[r²SCAN+SOC] La6PSb5 (C2/m), Y replacing La (site 2 of 2), site fraction 1/18: DOS within ~0.4 eV of EF = 0.139 states/eV per atom
[vdW-DF3-opt2] Al4Cu4La3 (I-42m): DOS within ~0.4 eV of EF = 0.589 states/eV per atom